{"formula": "strontium copper gallium germanide (Sr2Cu2GaGe3)", "sg": "Amm2", "xc": "PBEsol", "bulk modulus B [GPa]": 68}
{"formula": "potassium bismuth fluoride (KBiF6)", "sg": "R-3", "xc": "N12", "bulk modulus B [GPa]": 13}